First-principles data

a C dangling bond (backed by three Si) with added OH near the interface of SiO2 on the polar faces of 4H-SiC (0.9 Å from the SiO2/4H-SiC(000-1) C-face interface (interface 2), on the 4H-SiC side) was studied in HSE06 (remark: one site in one model; a lower structure may be missing; this method missed its lab check), where its transition level above valence band of 4H-SiC (+1/0) equals 0.00 eV.